DFT results

| Crystal | Symmetry | Theory | Result |
|---|---|---|---|
| YIr2B2 | Fddd | r²SCAN | Y-4d N(EF) per eV per Y atom 0.87; Ir-5d N(EF) per eV per Ir atom 0.29; B-2p N(EF) per eV per B atom 0.20 |
| CeIr3Si2 | P6/mmm, no. 191 | r²SCAN | Ce-5d N(EF) per eV per Ce atom 0.23; Ce-4f N(EF) per eV per Ce atom 2.02; Ir-5d N(EF) per eV per Ir atom 0.25; Si-3p N(EF) per eV per Si atom 0.17 |
| Hf2IrIn | P4/mmm, no. 123 | r²SCAN | Hf-5d N(EF) per eV per Hf atom 0.82; Ir-5d N(EF) per eV per Ir atom 0.28; In-5s N(EF) per eV per In atom 0.025; In-5p N(EF) per eV per In atom 0.18 |
| PtAg2Zn6 | C2/c | r²SCAN | Pt-5d N(EF) per eV per Pt atom 0.18; Ag-4d N(EF) per eV per Ag atom 0.032; Zn-3d N(EF) per eV per Zn atom 0.005 |
| MgNiRhGa | F-43m, no. 216 | r²SCAN | Ni-3d N(EF) per eV per Ni atom 0.70; Rh-4d N(EF) per eV per Rh atom 0.54; Ga-4s N(EF) per eV per Ga atom 0.029; Ga-4p N(EF) per eV per Ga atom 0.39 |
| PbTaSe2 | P-6m2, no. 187 | r²SCAN | Pb-6s N(EF) per eV per Pb atom 0.043; Pb-6p N(EF) per eV per Pb atom 0.40; Ta-5d N(EF) per eV per Ta atom 0.76; Se-4p N(EF) per eV per Se atom 0.11 |
| Mg3Cu4Zn2 | C2/m, no. 12 | r²SCAN | Cu-3d N(EF) per eV per Cu atom 0.085; Zn-3d N(EF) per eV per Zn atom 0.007 |
| K3Pu2ZrSe6 | C2/m, no. 12 | r2SCAN+rVV10 | Pu-6d N(EF) per eV per Pu atom 0.19; Pu-5f N(EF) per eV per Pu atom 1.76; Zr-4d N(EF) per eV per Zr atom 1.21; Se-4p N(EF) per eV per Se atom 0.041 |